DFT results

1. SiCl3 in #148: r²SCAN calculated electronic band gap 5.7 eV